Simulation summary

| Crystal | Symmetry | System | Functional | Remark | Result |
|---|---|---|---|---|---|
| ordered Cs$_{0.5}$K$_{0.5}$InPb | No. 99 | - | HISS | doubtful | density of electronic states g(E) within roughly 0.2 eV on either side of the Fermi level 0.102 states/eV per atom |
| PdSi$_2$Ti | No. 31 | - | LDA | - | density of electronic states g(E) within roughly 0.2 eV on either side of the Fermi level 0.430 states/eV per atom |
| Mg4AuCu | I422 | - | r2SCAN | - | density of electronic states g(E) within roughly 0.2 eV on either side of the Fermi level 0.324 states/eV per atom |
| IrRuY | No. 74 | (001) biaxial strain, ε = -3% | r2SCAN+SOC | - | density of electronic states g(E) within roughly 0.2 eV on either side of the Fermi level 0.899 states/eV per atom; E(ε) − E(0) 22.26 meV atom⁻¹; avg. in-plane stress (+ = tension) -6.749 GPa |
| InPt$_2$Si$_2$ | No. 12 | - | r2SCAN-L | - | density of electronic states g(E) within roughly 0.2 eV on either side of the Fermi level 0.243 states/eV per atom |
| In$_2$Nb | No. 123 | - | PBEsol | - | density of electronic states g(E) within roughly 0.2 eV on either side of the Fermi level 0.370 states/eV per atom; average Fermi velocity 5.798 10⁵ m/s; arithmetic mean of the Voigt and Reuss shear moduli 30.40 GPa; Young's modulus (Voigt–Reuss–Hill average) 83.07 GPa; C$_{11}$ 203.7 GPa; C$_{12}$ 37.67 GPa |
| AlInO$_3$ | No. 221 | lattice fixed to that of LaAlO$_3$ | r2SCAN | - | density of electronic states g(E) within roughly 0.2 eV on either side of the Fermi level 0.277 states/eV per atom |
| CsCl-type AlY | - | - | rSCAN | - | density of electronic states g(E) within roughly 0.2 eV on either side of the Fermi level 0.329 states/eV per atom; average Fermi velocity 6.003 10⁵ m/s |
| Mo$_3$Nb | No. 63 | - | r2SCAN+D3(BJ)-ATM+SOC | - | density of electronic states g(E) within roughly 0.2 eV on either side of the Fermi level 0.449 states/eV per atom |
| Al$_4$Ir$_3$Pt | No. 123 | - | PBEsol | - | density of electronic states g(E) within roughly 0.2 eV on either side of the Fermi level 0.193 states/eV per atom; arithmetic mean of the Voigt and Reuss shear moduli 100.5 GPa; Young's modulus (Voigt–Reuss–Hill average) 263.3 GPa; C$_{11}$ 413.5 GPa; C$_{12}$ 115.7 GPa; C$_{13}$ 193.0 GPa |
| Ir2Cu2Ni | R-3m | - | HSE06 | - | density of electronic states g(E) within roughly 0.2 eV on either side of the Fermi level 0.455 states/eV per atom; spin polarization near the Fermi level 1.47 %; largest local spin magnetic moment μ$_{spin}$ 1.149 Bohr magnetons |
| HfMoPdTi | No. 216 | lattice fixed to that of HfTiMoCu | AM05 | - | density of electronic states g(E) within roughly 0.2 eV on either side of the Fermi level 0.437 states/eV per atom; average Fermi velocity 3.977 10⁵ m/s |
| BaMn2SbAs | I4mm | - | HSE06 | not the ground state; doubtful: it relaxed to a cell whose proportions differ from the given one's by over 8% | density of electronic states g(E) within roughly 0.2 eV on either side of the Fermi level 0.134 states/eV per atom; spin polarization near the Fermi level -9.77 %; arithmetic mean of the Voigt and Reuss shear moduli 18.31 GPa; Young's modulus (Voigt–Reuss–Hill average) 47.49 GPa; C$_{11}$ 90.07 GPa; C$_{12}$ 15.10 GPa |
| Al$_3$CoNiRu | No. 99 | - | HSE03 | - | density of electronic states g(E) within roughly 0.2 eV on either side of the Fermi level 0.221 states/eV per atom; arithmetic mean of the Voigt and Reuss shear moduli 123.5 GPa; Young's modulus (Voigt–Reuss–Hill average) 305.2 GPa; C$_{11}$ 339.5 GPa; C$_{12}$ 121.2 GPa; C$_{13}$ 110.5 GPa |
| Co2IrAl3 | P4/mmm | - | PBEsol | - | density of electronic states g(E) within roughly 0.2 eV on either side of the Fermi level 0.404 states/eV per atom; spin polarization near the Fermi level 21.80 %; arithmetic mean of the Voigt and Reuss shear moduli 121.3 GPa; Young's modulus (Voigt–Reuss–Hill average) 305.2 GPa; C$_{11}$ 325.7 GPa; C$_{12}$ 159.9 GPa |
| CuTi2As3 | P-4m2 | on the lattice of CuHf2As3 | PBEsol | - | density of electronic states g(E) within roughly 0.2 eV on either side of the Fermi level 0.595 states/eV per atom |
| YZn2Al | Amm2 | - | r2SCAN | - | density of electronic states g(E) within roughly 0.2 eV on either side of the Fermi level 0.318 states/eV per atom |
| Au$_4$Ti | No. 139 | - | PBEsol | - | density of electronic states g(E) within roughly 0.2 eV on either side of the Fermi level 0.502 states/eV per atom; arithmetic mean of the Voigt and Reuss shear moduli 35.13 GPa; Young's modulus (Voigt–Reuss–Hill average) 97.81 GPa; C$_{11}$ 171.6 GPa; C$_{12}$ 125.5 GPa; C$_{13}$ 150.6 GPa |
| O$_2$P$_2$S | No. 164 | - | vdW-DF-cx | - | density of electronic states g(E) within roughly 0.2 eV on either side of the Fermi level 0.194 states/eV per atom |
| AuLuNi$_4$ | No. 216 | lattice fixed to that of HfNi$_4$Au | LDA | - | density of electronic states g(E) within roughly 0.2 eV on either side of the Fermi level 0.974 states/eV per atom |
| CoIrSi$_4$ | No. 166 | - | MS0 | - | density of electronic states g(E) within roughly 0.2 eV on either side of the Fermi level 0.318 states/eV per atom |
| Al$_5$Cu | No. 189 | - | MS1 | - | density of electronic states g(E) within roughly 0.2 eV on either side of the Fermi level 0.394 states/eV per atom |
| platinum | No. 166 | - | AM05 | - | density of electronic states g(E) within roughly 0.2 eV on either side of the Fermi level 1.858 states/eV per atom; average Fermi velocity 3.510 10⁵ m/s |
| Al$_2$CuTi$_3$ | No. 156 | - | PBEsol | - | density of electronic states g(E) within roughly 0.2 eV on either side of the Fermi level 0.969 states/eV per atom; arithmetic mean of the Voigt and Reuss shear moduli 25.29 GPa; Young's modulus (Voigt–Reuss–Hill average) 70.51 GPa; C$_{11}$ 125.7 GPa; C$_{12}$ 106.9 GPa; C$_{13}$ 81.58 GPa |